Computed values

DFT (r2SCAN) predicts that H on Te's site in ZnTe (F-43m) (charge +1, H relaxed off the site, like an interstitial beside a vacancy) has a smallest eigenvalue of the on-site force-constant matrix of H of 1.4 eV/Å², an intermediate principal value of the onsite force-constant tensor Φ_ii of the hydrogen atom of 2.0 eV/Å² and a maximum principal value of the onsite force-constant tensor Φ_ii of the hydrogen atom of 4.5 eV/Å².